Calculated properties

r²SCAN run on ordered Hg0.6Zn0.4S (space group Imm2) finished: reciprocal of the direction-averaged inverse hole effective mass = 0.225 m_e
GGA-PBEsol run on Cs2AgTaSe4 (space group Fddd) finished: reciprocal of the direction-averaged inverse hole effective mass = 1.308 m_e, Voigt–Reuss–Hill shear modulus = 7.36 GPa, E_Hill = 19.07 GPa, highest zone-center phonon frequency of the computed cell = 279.4 1/cm, Poisson's ratio ν_H in the Hill approximation = 0.296, v_L (polycrystal) = 2.190 km/s
GGA-PBEsol run on GaB2NP2 (space group P3m1) finished: reciprocal of the direction-averaged inverse hole effective mass = 0.372 m_e, Voigt–Reuss–Hill shear modulus = 132.5 GPa, E_Hill = 314.3 GPa, single-crystal elastic constant C11 = 368.8 GPa, single-crystal elastic constant C12 = 70.25 GPa
BEEF-vdW run on strontium carbonate (space group Imm2) (remark: doubtful) finished: reciprocal of the direction-averaged inverse hole effective mass = 3.972 m_e
rev-vdW-DF2 run on RbMgCuSe2 (space group Cmme) (remark: doubtful) finished: reciprocal of the direction-averaged inverse hole effective mass = 1.216 m_e
LDA (VWN) run on AuCuGa2O4 (space group P-6m2) (remark: doubtful: the gap is so narrow that the bands may be inverted) finished: reciprocal of the direction-averaged inverse hole effective mass = 0.409 m_e
DFT-LDA run on Au2SiSe3 (space group Cc) finished: reciprocal of the direction-averaged inverse hole effective mass = 0.524 m_e
r²SCAN+rVV10 run on Lu2PdZnO6 (space group R-3) finished: reciprocal of the direction-averaged inverse hole effective mass = 1.601 m_e
GGA-PBEsol run on KRb2P (space group Fm-3m) finished: reciprocal of the direction-averaged inverse hole effective mass = 1.050 m_e, Voigt–Reuss–Hill shear modulus = 5.41 GPa, E_Hill = 14.46 GPa, single-crystal elastic constant C11 = 15.97 GPa, single-crystal elastic constant C12 = 14.18 GPa
GLLB-SC run on Ba2CdSe2F2 (space group P-4m2) finished: reciprocal of the direction-averaged inverse hole effective mass = 0.984 m_e
r²SCAN run on Ba2SrIn2As4 (space group C2/m) finished: reciprocal of the direction-averaged inverse hole effective mass = 0.618 m_e
GGA-PBEsol run on KNaAg2C4N4 (space group P2/m) (remark: doubtful) finished: reciprocal of the direction-averaged inverse hole effective mass = 2.220 m_e